| crystal | system | method | remark | result |
|---|---|---|---|---|
| Ca₃Hf₂O₇ (Ruddlesden-Popper) | (001) film at 0% biaxial strain, space group Cmc21, the ideal Ruddlesden-Popper cell's axes a ≤ b, single domain at 0 K and fixed strain | GGA-PBEsol | not checked against measurements | out-of-plane differential permittivity averaged over fields from −1 to +1 MV/cm 20.9; electric-field-induced polarisation normal to the film plane at 1 MV/cm 1.76 μC/cm²; energy-storage density W at 1 MV/cm normal to the film 0.89 J/cm³ |
| rutile-phase TiO₂ | (101) film at -3% biaxial strain, space group P21/c, the ideal rutile cell's axes, single domain at 0 K and fixed strain | r²SCAN+rVV10 with PBEsol's Born charges and ε∞ | this method missed its lab check; undoped rutile TiO2 comes out much too soft | out-of-plane differential permittivity averaged over fields from −1 to +1 MV/cm 235; electric-field-induced polarisation normal to the film plane at 1 MV/cm 20.71 μC/cm²; energy-storage density W at 1 MV/cm normal to the film 9.31 J/cm³ |
| rutile-type TiO₂ with 1 substitutional Al on the Ti sublattice and 1 interstitial H per 8-formula-unit cell | lowest arrangement found, (101) film clamped to the lattice of SnO2, space group P1, the ideal rutile cell's axes, single domain at 0 K and fixed strain | DFT-LDA | the same calculation in r2SCAN+rVV10 missed its lab check; for one orientation of the dopants; the cell is polar, so this may be a frozen ferroelectric's response; undoped rutile TiO2 comes out much too soft | out-of-plane differential permittivity averaged over fields from −1 to +1 MV/cm 71.8; out-of-plane induced polarization at 1 MV/cm (stiffer sense) 6.13 μC/cm²; energy density ∫E dP on charging to 1 MV/cm in the stiffer of the two out-of-plane directions 3.03 J/cm³ |
| (Al, Sb) co-doped anatase TiO₂ (4 Al_Ti + 4 Sb_Ti in 8 f.u.) | lowest arrangement found, stress-free, space group P2/c, the ideal anatase cell's axes a ≤ b, single domain at 0 K and fixed strain | GGA-PBEsol | the same calculation in r2SCAN+rVV10 missed its lab check | εr along b between E = −1 and +1 MV/cm 9.79; field-induced polarization along b at 1 MV/cm 0.78 μC/cm²; stored energy density at 1 MV/cm along the b axis 0.39 J/cm³ |
| Sr₅Ti₄O₁₃ (Ruddlesden-Popper) | (001) film clamped to the lattice of SrMoO3, space group Cmc21, the ideal Ruddlesden-Popper cell's axes a ≤ b, single domain at 0 K and fixed strain | r²SCAN+rVV10 with PBEsol's Born charges and ε∞ | this method missed its lab check; the cell is polar, so this may be a frozen ferroelectric's response | out-of-plane differential permittivity averaged over fields from −1 to +1 MV/cm 35.9; electric-field-induced polarisation normal to the film plane at 1 MV/cm 3.09 μC/cm²; energy-storage density W at 1 MV/cm normal to the film 1.54 J/cm³ |
| rocksalt SrO/BaO (111) superlattice | 1 and 1 cation planes in turn, stress-free, space group R-3m, pseudocubic axes a ≤ b ≤ c, single domain at 0 K and fixed strain | DFT-LDA | not checked against measurements | εr (E ⊥ layers, between ±1 MV/cm) 32.7; induced polarization perpendicular to the layers at E = 1 MV/cm 2.80 μC/cm²; energy storage density at 1 MV/cm perpendicular to the layers 1.41 J/cm³ |
| Sn-doped BaTiO₃ perovskite (7 Sn replacing Ti per 8 f.u.) | one quasi-random cell, stress-free, space group Pm-3m, pseudocubic axes a ≤ b ≤ c, single domain at 0 K and fixed strain | DFT-LDA | not checked against measurements | differential permittivity along c averaged over fields from −1 to +1 MV/cm 25.0; induced polarization along c at 1 MV/cm 2.13 μC/cm²; energy-storage density W at E = 1 MV/cm (E ∥ c) 1.06 J/cm³ |
| a (110) superlattice of rock-salt MgO and BeO | 5 and 1 cation planes in turn, stress-free, space group Pm, pseudocubic axes a ≤ b, single domain at 0 K and fixed strain | GGA-PBEsol | not checked against measurements; r2SCAN+rVV10 misses the rise in permittivity seen in real (Be,Mg)O films | εr (E ⊥ layers, between ±1 MV/cm) 9.18; induced polarization perpendicular to the layers at E = 1 MV/cm 0.72 μC/cm²; energy storage density at 1 MV/cm perpendicular to the layers 0.36 J/cm³ |
| rutile TiO2 with 2 Sc for Ti and 1 O vacancy in 8 formula units | lowest arrangement found, (110) film clamped to the lattice of IrO2, space group Imm2, the ideal rutile cell's axes a ≤ b, single domain at 0 K and fixed strain | r²SCAN+rVV10 with PBEsol's Born charges and ε∞ | this method missed its lab check; for one orientation of the dopants; undoped rutile TiO2 comes out much too soft | out-of-plane differential permittivity averaged over fields from −1 to +1 MV/cm 18.8; out-of-plane induced polarization at 1 MV/cm (stiffer sense) 1.55 μC/cm²; energy density ∫E dP on charging to 1 MV/cm in the stiffer of the two out-of-plane directions 0.77 J/cm³ |
| anatase TiO₂:Al,Li (2 Al replacing Ti, 2 interstitial Li, 8-formula-unit cell) | lowest arrangement found, stress-free, space group P-4m2, the ideal anatase cell's axes a ≤ b, single domain at 0 K and fixed strain | GGA-PBEsol | the same calculation in r2SCAN+rVV10 missed its lab check | εr along b between E = −1 and +1 MV/cm 79.2; field-induced polarization along b at 1 MV/cm 6.92 μC/cm²; stored energy density at 1 MV/cm along the b axis 2.88 J/cm³ |
| rutile TiO2 with 2 La for Ti and 1 O vacancy in 8 formula units | lowest arrangement found, (001) film at +2% biaxial strain, space group P1, the ideal rutile cell's axes a ≤ b, single domain at 0 K and fixed strain | r²SCAN+rVV10 with PBEsol's Born charges and ε∞ | this method missed its lab check; the rutile cell is partly reconstructed; undoped rutile TiO2 comes out much too soft | out-of-plane differential permittivity averaged over fields from −1 to +1 MV/cm 29.4; out-of-plane induced polarization at 1 MV/cm (stiffer sense) 2.43 μC/cm²; energy density ∫E dP on charging to 1 MV/cm in the stiffer of the two out-of-plane directions 1.20 J/cm³ |
| Gd-doped, O-deficient anatase TiO₂ (2 Gd_Ti + 1 V_O in 16 f.u.) | lowest arrangement found, stress-free, space group P1, the ideal anatase cell's axes a ≤ b, single domain at 0 K and fixed strain | r²SCAN+rVV10 with PBEsol's Born charges and ε∞ | this method missed its lab check; the anatase cell is probably only metastable; seems to include a switch that may be irreversible; the cell is polar, so this may be a frozen ferroelectric's response | εr along b between E = −1 and +1 MV/cm 75.0; induced polarization ΔPb at 1 MV/cm (E ∥ b, polarity with the weaker response) 3.96 μC/cm²; dielectric energy density at 1 MV/cm applied in the less easily polarised sense of the b axis 1.93 J/cm³; field-induced polarization at 1 MV/cm along b in the softer sense 9.14 μC/cm²; dielectric energy density at 1 MV/cm applied in the more easily polarised sense of the b axis 2.23 J/cm³ |
| (001) TiO₂/ZrO₂ SL (anatase) | 2 and 2 cation planes in turn, stress-free, space group P21/m, the ideal anatase cell's axes a ≤ b, single domain at 0 K and fixed strain | r²SCAN+rVV10 with PBEsol's Born charges and ε∞ | this method missed its lab check | εr (E ⊥ layers, between ±1 MV/cm) 18.2; induced polarization perpendicular to the layers at E = 1 MV/cm 1.53 μC/cm²; energy storage density at 1 MV/cm perpendicular to the layers 0.76 J/cm³ |
| Hf-doped SrTiO₃ perovskite (1 Hf replacing Ti per 4 f.u.) | (001) film at 0% biaxial strain, space group P1, pseudocubic axes a ≤ b, single domain at 0 K and fixed strain | r²SCAN+rVV10 with PBEsol's Born charges and ε∞ | this method missed its lab check; for one orientation of the dopants; the cell is polar, so this may be a frozen ferroelectric's response; omits the quantum motion that keeps real SrTiO3 non-polar | out-of-plane differential permittivity averaged over fields from −1 to +1 MV/cm 57.2; out-of-plane induced polarization at 1 MV/cm (stiffer sense) 4.12 μC/cm²; energy density ∫E dP on charging to 1 MV/cm in the stiffer of the two out-of-plane directions 2.07 J/cm³ |
| anatase (TiO₂)_8 containing 1 substitutional Sn at Ti positions | stress-free, space group P-42m, the ideal anatase cell's axes a ≤ b, single domain at 0 K and fixed strain | DFT-LDA | the same calculation in r2SCAN+rVV10 missed its lab check | εr along b between E = −1 and +1 MV/cm 48.9; field-induced polarization along b at 1 MV/cm 4.24 μC/cm²; stored energy density at 1 MV/cm along the b axis 2.10 J/cm³ |
| rutile TiO2 with 1 Ge for Ti in 8 formula units | (101) film clamped to the lattice of SnO2, space group P1, the ideal rutile cell's axes, single domain at 0 K and fixed strain | DFT-LDA | the same calculation in r2SCAN+rVV10 missed its lab check; the cell is polar, so this may be a frozen ferroelectric's response; undoped rutile TiO2 comes out much too soft | out-of-plane differential permittivity averaged over fields from −1 to +1 MV/cm 71.3; out-of-plane induced polarization at 1 MV/cm (stiffer sense) 6.10 μC/cm²; energy density ∫E dP on charging to 1 MV/cm in the stiffer of the two out-of-plane directions 3.02 J/cm³ |
| perovskite SrHfO3 with 1 Sc for Hf and 1 F for O in 8 formula units | lowest arrangement found, stress-free, space group P1, pseudocubic axes a ≤ b ≤ c, single domain at 0 K and fixed strain | DFT-LDA | not checked against measurements | effective dielectric constant along the a axis over a ±1 MV/cm field range 27.0; electric-field-induced polarisation at 1 MV/cm along the stiffer of the ±a directions 2.30 μC/cm²; stored energy density at 1 MV/cm along a (stiffer field polarity) 1.15 J/cm³; P(1 MV/cm) − P(0) along a in the softer sense 2.31 μC/cm²; stored energy density at 1 MV/cm along a (softer field polarity) 1.15 J/cm³ |
| SrHfO₃ crystallized in a perovskite lattice | (001) film at +2% biaxial strain, space group Pnma, pseudocubic axes a ≤ b, single domain at 0 K and fixed strain | r²SCAN+rVV10 with PBEsol's Born charges and ε∞ | not checked against measurements | out-of-plane differential permittivity averaged over fields from −1 to +1 MV/cm 25.8; electric-field-induced polarisation normal to the film plane at 1 MV/cm 2.20 μC/cm²; energy-storage density W at 1 MV/cm normal to the film 1.10 J/cm³ |
| layered perovskite Sr₃Ti₂O₇ (Ruddlesden-Popper) with 1 La and 1 Na in place of Sr for every 2 formula units | lowest arrangement found, stress-free, space group P1, the ideal Ruddlesden-Popper cell's axes a ≤ b, single domain at 0 K and fixed strain | r²SCAN+rVV10 with PBEsol's Born charges and ε∞ | this method missed its lab check; the cell is polar, so this may be a frozen ferroelectric's response | εr along b between E = −1 and +1 MV/cm 124; induced polarization ΔPb at 1 MV/cm (E ∥ b, polarity with the weaker response) 9.87 μC/cm²; dielectric energy density at 1 MV/cm applied in the less easily polarised sense of the b axis 4.51 J/cm³; field-induced polarization at 1 MV/cm along b in the softer sense 11.85 μC/cm²; dielectric energy density at 1 MV/cm applied in the more easily polarised sense of the b axis 4.73 J/cm³ |
| KTaO₃ crystallized in a perovskite lattice | (001) film at 0% biaxial strain, space group Pm-3m, pseudocubic axes a ≤ b, single domain at 0 K and fixed strain | DFT-LDA | the same calculation in r2SCAN+rVV10 missed its lab check; the soft mode is very sensitive to the pseudopotentials | out-of-plane differential permittivity averaged over fields from −1 to +1 MV/cm 119; electric-field-induced polarisation normal to the film plane at 1 MV/cm 10.49 μC/cm²; energy-storage density W at 1 MV/cm normal to the film 4.56 J/cm³ |
| CaZrO₃ crystallized in a perovskite lattice | (001) film at -1% biaxial strain, space group P21/m, pseudocubic axes a ≤ b, single domain at 0 K and fixed strain | DFT-LDA | not checked against measurements | out-of-plane differential permittivity averaged over fields from −1 to +1 MV/cm 29.3; electric-field-induced polarisation normal to the film plane at 1 MV/cm 2.50 μC/cm²; energy-storage density W at 1 MV/cm normal to the film 1.25 J/cm³ |
| Ba-doped Sr₃Ti₂O₇ (Ruddlesden-Popper phase, 2 Sr replaced per 2 formula units) | lowest arrangement found, stress-free, space group I4/mmm, the ideal Ruddlesden-Popper cell's axes a ≤ b, single domain at 0 K and fixed strain | GGA-PBEsol | the same calculation in r2SCAN+rVV10 missed its lab check | εr along b between E = −1 and +1 MV/cm 154; field-induced polarization along b at 1 MV/cm 13.56 μC/cm²; stored energy density at 1 MV/cm along the b axis 4.79 J/cm³ |
| SrZrO₃ crystallized in a perovskite lattice | (001) film at 0% biaxial strain, space group Pnma, pseudocubic axes a ≤ b, single domain at 0 K and fixed strain | GGA-PBEsol | not checked against measurements | out-of-plane differential permittivity averaged over fields from −1 to +1 MV/cm 37.0; electric-field-induced polarisation normal to the film plane at 1 MV/cm 3.19 μC/cm²; energy-storage density W at 1 MV/cm normal to the film 1.58 J/cm³ |
| anatase-type TiO₂ doped with 1 Ti-site Mg and 2 O-site F per 16 formula units | lowest arrangement found, stress-free, space group C2, the ideal anatase cell's axes a ≤ b, single domain at 0 K and fixed strain | DFT-LDA | the same calculation in r2SCAN+rVV10 missed its lab check | εr along b between E = −1 and +1 MV/cm 50.3; induced polarization ΔPb at 1 MV/cm (E ∥ b, polarity with the weaker response) 4.35 μC/cm²; dielectric energy density at 1 MV/cm applied in the less easily polarised sense of the b axis 2.16 J/cm³; field-induced polarization at 1 MV/cm along b in the softer sense 4.38 μC/cm²; dielectric energy density at 1 MV/cm applied in the more easily polarised sense of the b axis 2.18 J/cm³ |
| Sc-doped anatase TiO₂ (3 Sc substituting for Ti and 1 interstitial Sc per 12 formula units) | lowest arrangement found, stress-free, space group P1, the ideal anatase cell's axes a ≤ b, single domain at 0 K and fixed strain | r²SCAN+rVV10 with PBEsol's Born charges and ε∞ | this method missed its lab check; seems to include a switch that may be irreversible; the cell is polar, so this may be a frozen ferroelectric's response | εr along b between E = −1 and +1 MV/cm 95.7; induced polarization ΔPb at 1 MV/cm (E ∥ b, polarity with the weaker response) 4.82 μC/cm²; dielectric energy density at 1 MV/cm applied in the less easily polarised sense of the b axis 2.20 J/cm³; field-induced polarization at 1 MV/cm along b in the softer sense 11.94 μC/cm²; dielectric energy density at 1 MV/cm applied in the more easily polarised sense of the b axis 2.78 J/cm³ |
| perovskite SrTiO₃ with 1 Sc substituting for Ti and 1 H interstitial per 8 formula units | lowest arrangement found, stress-free, space group P1, pseudocubic axes a ≤ b ≤ c, single domain at 0 K and fixed strain | r²SCAN+rVV10 with PBEsol's Born charges and ε∞ | this method missed its lab check; the cell is polar, so this may be a frozen ferroelectric's response; omits the quantum motion that keeps real SrTiO3 non-polar | εr along b between E = −1 and +1 MV/cm 133; induced polarization ΔPb at 1 MV/cm (E ∥ b, polarity with the weaker response) 10.80 μC/cm²; dielectric energy density at 1 MV/cm applied in the less easily polarised sense of the b axis 3.69 J/cm³; field-induced polarization at 1 MV/cm along b in the softer sense 12.57 μC/cm²; dielectric energy density at 1 MV/cm applied in the more easily polarised sense of the b axis 4.09 J/cm³ |
| Sr₂TiO₄ (Ruddlesden-Popper) | (001) film clamped to the lattice of SrMoO3, space group Fmm2, the ideal Ruddlesden-Popper cell's axes a ≤ b, single domain at 0 K and fixed strain | DFT-LDA | the same calculation in r2SCAN+rVV10 missed its lab check; functionals disagree on how polar it is; the cell is polar, so this may be a frozen ferroelectric's response; its symmetry isn't settled | out-of-plane differential permittivity averaged over fields from −1 to +1 MV/cm 16.8; electric-field-induced polarisation normal to the film plane at 1 MV/cm 1.39 μC/cm²; energy-storage density W at 1 MV/cm normal to the film 0.70 J/cm³ |
| TiO₂:Mg (rutile, 1 Mg_Ti + 1 V_O in 8 f.u.) | lowest arrangement found, (110) film at 0% biaxial strain, space group Cm, the ideal rutile cell's axes a ≤ b, single domain at 0 K and fixed strain | DFT-LDA | the same calculation in r2SCAN+rVV10 missed its lab check; for one orientation of the dopants; the cell is polar, so this may be a frozen ferroelectric's response; undoped rutile TiO2 comes out much too soft | out-of-plane differential permittivity averaged over fields from −1 to +1 MV/cm 65.2; out-of-plane induced polarization at 1 MV/cm (stiffer sense) 5.19 μC/cm²; energy density ∫E dP on charging to 1 MV/cm in the stiffer of the two out-of-plane directions 2.52 J/cm³ |
| TiO₂:Al (rutile, 2 Al_Ti + 1 V_O in 16 f.u.) | lowest arrangement found, (100) film at 0% biaxial strain, space group Fmm2, the ideal rutile cell's axes, single domain at 0 K and fixed strain | DFT-LDA | the same calculation in r2SCAN+rVV10 missed its lab check; functionals give different space groups; undoped rutile TiO2 comes out much too soft | out-of-plane differential permittivity averaged over fields from −1 to +1 MV/cm 76.7; out-of-plane induced polarization at 1 MV/cm (stiffer sense) 6.63 μC/cm²; energy density ∫E dP on charging to 1 MV/cm in the stiffer of the two out-of-plane directions 3.23 J/cm³ |
| perovskite SrTiO3 with 1 Sr vacancy and 1 O vacancy in 8 formula units | lowest arrangement found, stress-free, space group Amm2, pseudocubic axes a ≤ b ≤ c, single domain at 0 K and fixed strain | DFT-LDA | the same calculation in r2SCAN+rVV10 missed its lab check; functionals disagree on whether it's polar; the cell is polar, so this may be a frozen ferroelectric's response; omits the quantum motion that keeps real SrTiO3 non-polar | differential permittivity along c averaged over fields from −1 to +1 MV/cm 135; induced polarization along c at 1 MV/cm 11.85 μC/cm²; energy-storage density W at E = 1 MV/cm (E ∥ c) 4.41 J/cm³ |
| perovskite SrHfO₃:Y,Ta (1 Y_Hf + 1 Ta_Hf per 8 f.u.) | lowest arrangement found, stress-free, space group P-1, pseudocubic axes a ≤ b ≤ c, single domain at 0 K and fixed strain | r²SCAN+rVV10 with PBEsol's Born charges and ε∞ | not checked against measurements | effective dielectric constant along the a axis over a ±1 MV/cm field range 36.3; ΔPa at E = 1 MV/cm 3.13 μC/cm²; energy storage density at 1 MV/cm along the a axis 1.56 J/cm³ |
| Pb-doped rutile TiO₂ with 2 Pb replacing Ti and 2 O vacancies per 8 formula units | lowest arrangement found, stress-free, space group Cm, the ideal rutile cell's axes a ≤ b, single domain at 0 K and fixed strain | r²SCAN+rVV10 with PBEsol's Born charges and ε∞ | this method missed its lab check; the rutile cell is probably only metastable; the rutile cell is partly reconstructed; the cell is polar, so this may be a frozen ferroelectric's response; undoped rutile TiO2 comes out much too soft | εr along b between E = −1 and +1 MV/cm 60.8; induced polarization ΔPb at 1 MV/cm (E ∥ b, polarity with the weaker response) 5.22 μC/cm²; dielectric energy density at 1 MV/cm applied in the less easily polarised sense of the b axis 2.58 J/cm³; field-induced polarization at 1 MV/cm along b in the softer sense 5.36 μC/cm²; dielectric energy density at 1 MV/cm applied in the more easily polarised sense of the b axis 2.70 J/cm³ |